Within DFT-PBEsol, Ga on the Co site (Ga_Co) (6-fold site) in Co9S8 (nonacobalt octasulfide) in I4/mmm, no. 139 (1-in-18 replacement) is found to have a N(E) within ~0.4 eV of EF of 0.539 states/eV per atom.